DFT results

## cubic barium titanate [Pm-3m, no. 221], +1% [001] uniaxial strain
DFT (LDA) results
remark: doubtful: the differences between the cells may be largely numerical noise or rounding
conduction-band effective mass: 0.54 mₑ
lab value: unstrained BaTiO3 (P4mm): electron mass = 6.5 m_e

## 6H-silicon carbide [P6<sub>3</sub>mc, no. 186], +3% (0001) biaxial strain
GFN1-xTB (tight binding) results
conduction-band effective mass: 0.62 mₑ
lab value: unstrained SiC (6H, P63mc): electron mass = 0.69 m_e

## rhombohedral molybdenum disulfide
GFN1-xTB (tight binding) results
remark: doubtful: it relaxed to a cell whose proportions differ from the given one's by over 8%
conduction-band effective mass: 0.80 mₑ
lab value: MoS2 (P63/mmc): electron mass = 0.85 m_e (approximate, electron-doped surface layer, density of order 1e13 cm-2, ARPES)

## LiInSn2O6 [Pmm2]
DFT-PBE results
conduction-band effective mass: 0.22 mₑ

## Ba<sub>2</sub>TiZrO<sub>6</sub> (barium titanium zirconium oxide) [P4/mmm, no. 123], external pressure of 4.5 GPa
DFT-PBEsol results
remark: doubtful
conduction-band effective mass: 0.64 mₑ

## CaTiO<sub>3</sub> (calcium titanate) [Pm-3m, no. 221], cell parameters taken from PbTiO<sub>3</sub>
PBEsol+U results
conduction-band effective mass: 0.62 mₑ

## GeSiO<sub>4</sub> [P-6m2, no. 187]
DFT-PBEsol results
conduction-band effective mass: 0.52 mₑ

## BaSrTi<sub>2</sub>O<sub>6</sub> (BST50) [R3m, no. 160]
DFT-PBE results
conduction-band effective mass: 1.10 mₑ

## InGaAlN<sub>3</sub> (indium gallium aluminum nitride) [Imm2, no. 44], +2.4% (001) biaxial strain
DFT-PBEsol results
conduction-band effective mass: 0.14 mₑ

## Ga<sub>2</sub>PAs [P3m1, no. 156], +4.5% [11-20]/[1-100] shear strain
DFT-PBEsol results
conduction-band effective mass: 0.16 mₑ

## SeF<sub>4</sub> (selenium tetrafluoride) [P2<sub>1</sub>2<sub>1</sub>2<sub>1</sub>, no. 19]
PBE+D3(BJ) results
remark: doubtful
conduction-band effective mass: 2.89 mₑ

## HfZr<sub>3</sub>O<sub>8</sub> (hafnium zirconium oxide) [C222, no. 21]
DFT-PBE results
conduction-band effective mass: 0.64 mₑ

## PbZnS<sub>2</sub> (lead zinc sulfide) [P3m1, no. 156]
rev-vdW-DF2 results
conduction-band effective mass: 0.42 mₑ

## SiO<sub>2</sub> (silica) [Pna2<sub>1</sub>, no. 33], +1.2% [001] uniaxial strain
DFT-PBEsol results
conduction-band effective mass: 0.54 mₑ
lab value: SiO2 (amorphous): electron mass = 0.5 m_e (film, tunnelling effective mass, thermally grown thin oxide, Fowler-Nordheim tunnelling)

## In2SeS, sheet, +1% biaxial strain in its plane
PBE+D4 results
conduction-band effective mass: 0.21 mₑ

## CdZnSSe [Pmm2], +3.6% uniaxial strain along [010], other dimensions held
DFT-PBEsol results
conduction-band effective mass: 0.09 mₑ

## Rb<sub>2</sub>Au<sub>2</sub>I<sub>5</sub>Cl [Cm, no. 8]
DFT (LDA) results
conduction-band effective mass: 0.23 mₑ

## ZrTi<sub>3</sub>O<sub>8</sub> (zirconium titanium oxide) [Cmmm, no. 65]
DFT (LDA) results
conduction-band effective mass: 0.93 mₑ

## Cs2LiGaCl6 [Fm-3m]
LDA (VWN) results
conduction-band effective mass: 0.47 mₑ

## Y<sub>3</sub>Sc<sub>4</sub>GaN<sub>8</sub> (yttrium scandium gallium nitride) [Pm, no. 6]
DFT-PBE results
conduction-band effective mass: 0.24 mₑ

## chalcopyrite-type zinc germanium phosphide
DFT-PBEsol results
conduction-band effective mass: 0.35 mₑ

## open-framework silicon (Si24), external pressure of 8 GPa
GFN1-xTB (tight binding) results
remark: doubtful
conduction-band effective mass: 0.49 mₑ
lab value: Si (phase not stated) at ambient pressure: electron mass = 0.19 m_e (light electrons (smaller of two masses))

## alpha-lithium aluminate [R-3m, no. 166], +0.75% (0001) biaxial strain
r²SCAN+D3(BJ) results
conduction-band effective mass: 0.51 mₑ

## Ca2BiTaO6 [I4/m]
DFT-PBE results
conduction-band effective mass: 0.66 mₑ

## In3AlN4 [Pm], -3% biaxial strain in the (001) plane
DFT-r2SCAN results
conduction-band effective mass: 0.12 mₑ

## Cd<sub>2</sub>Mg<sub>2</sub>ZnTe<sub>5</sub> (cadmium magnesium zinc telluride) [R3m, no. 160]
DFT-PBEsol results
conduction-band effective mass: 0.10 mₑ

## Ruddlesden-Popper strontium orthostannate [I4/mmm, no. 139], +0.5% (001) biaxial strain
PBEsol+D3 results
conduction-band effective mass: 0.35 mₑ

## TaNbO<sub>5</sub> (tantalum niobium oxide) [Cm, no. 8], -2.25% biaxial strain in (001), no Poisson relaxation
DFT-PBE results
conduction-band effective mass: 0.79 mₑ

## Ga<sub>2</sub>AlN<sub>3</sub> (gallium aluminum nitride) [P6<sub>3</sub>mc, no. 186], +1.12% [0001]/[11-20] shear strain
DFT-PBEsol results
conduction-band effective mass: 0.21 mₑ

## tetragonal barium peroxide [I4/mmm, no. 139], +3% uniaxial deformation along [110], cell otherwise fixed
DFT-PBEsol results
conduction-band effective mass: 0.55 mₑ

## CaGa2Se4 [I-4]
DFT-PBEsol results
conduction-band effective mass: 0.24 mₑ

## Ba<sub>3</sub>HfSn<sub>2</sub>O<sub>9</sub> (barium hafnium tin oxide) [P4/mmm, no. 123], -0.5% [110] uniaxial strain
DFT-PBEsol results
conduction-band effective mass: 0.25 mₑ